With WC, we obtain for rhombohedral molybdenum diboride a density of states within about 0.4 eV of the Fermi level of 0.296 states/eV per atom.
With DFT-HSE06, we obtain for Mg3Cd3SeSTe4 (space group Cm) (1 + 1 superlattice) a theoretical band gap of 2.00 eV.
With DFT-r2SCAN, we obtain for TiZrSc4O2 (space group P-6m2) (superlattice, 1/1 stacking) a density of states within about 0.4 eV of the Fermi level of 0.864 states/eV per atom.
Calculations on Zn2C (space group Fm-3m) with DFT (LDA) yield a formation energy of 0.66 eV per atom.
With PET-OMat-S (machine-learned potential), we obtain for Zn3GaTi2 (space group R-3m) a formation energy of -0.26 eV per atom.
Calculations on L12 Co3Pt with DFT-PBEsol yield a magnetic moment of 1.38 μB per atom.
Calculations on Zr6Si2BC (space group Amm2) (2 + 2 superlattice) with DFT-PBEsol yield a density of states within about 0.4 eV of the Fermi level of 0.724 states/eV per atom.
Calculations on PtNiYB2C (space group Cmme) (superlattice, 1/1 stacking) with DFT-r2SCAN yield a density of 8.831 g/cm³, a mean distance to the nearest neighbour of 1.888 Å, a lattice constant a of 5.209 Å, a lattice constant b of 10.61 Å, a lattice constant c of 5.121 Å and a mean distance from Pt to its 4 nearest neighbours of 2.232 Å.